First-principles data

Si(111), with one OH on each top Si atom, etch step (*Si)3Si(OH) + HBr(g) → (*Si)3SiBr + H2O(g) (HBr replacing OH), 1.15 nm² cell; transition-state theory on rev-vdW-DF2//r²SCAN+rVV10 (remark: r2SCAN+rVV10 missed its lab check on barriers; a higher saddle may lie on the way; the saddle covers only a later part of the step); log10 of the rate constant in s⁻¹ for reaction from the adsorbed state at 25 °C 3.3; log10 of the rate constant in s⁻¹ for reaction from the adsorbed state at 250 °C 7.2; log10 of the rate constant in s⁻¹ for reaction from the adsorbed state at 600 °C 9.3
α-cristobalite SiO2(101) with a single-silanol density of 4.9 nm⁻², reaction O-Ta(NMe2)4* + H2O + H2O → O-Ta(NMe2)3(OH)* + HNMe2 + H2O (co-reactant's ligand exchange; following O-H* + Ta(NMe2)5 → O-Ta(NMe2)4* + HNMe2; the grafted Ta is bonded to one O of the surface), 1.63 nm² cell; transition-state theory on HSE06-D3(BJ)//r²SCAN+rVV10 (remark: r2SCAN+rVV10 missed its lab check on barriers; a barrierless path may exist; the products lie above the transition state); log10 of the rate constant (s⁻¹) for reaction from the adsorbed state at 100 °C 6.5; log10 of the rate constant (s⁻¹) for reaction from the adsorbed state at 200 °C 7.4; log10 of the rate constant (s⁻¹) for reaction from the adsorbed state at 300 °C 8.0; log10 of the rate constant (s⁻¹) for reaction from the adsorbed state at 400 °C 8.4
β-Si3N4(0001) surface with 6.0 NH2/nm² and 6.0 NH/nm², reaction Ga-N-H* + TaCl5 → Ga-N-TaCl4* + HCl (next cycle's ligand exchange; following N-H* + GaMe3 → N-GaMe2* + CH4 and then N-GaMe2* + NH3 → N-GaMe(NH2)* + CH4 and then N-GaMe(NH2)* + NH3 → N-Ga(NH2)2* + CH4; the grafted Ga is bonded to one N and one NH2 of the surface), 1.50 nm² cell; transition-state theory on r²SCAN+rVV10 (remark: this method missed its lab check on barriers; the products lie above the transition state); common logarithm of the barrier-crossing rate constant in s⁻¹, starting from an intermediate, T = 100 °C 5.7; common logarithm of the barrier-crossing rate constant in s⁻¹, starting from an intermediate, T = 200 °C 7.5; common logarithm of the barrier-crossing rate constant in s⁻¹, starting from an intermediate, T = 300 °C 8.7; common logarithm of the barrier-crossing rate constant in s⁻¹, starting from an intermediate, T = 400 °C 9.6